When a substitutional S impurity at the O site (S$_\text{O}$) in FOSc [Pnma, #62] (1 in 16) is calculated with DFT (r2SCAN), the substitution energy is 4.84 eV.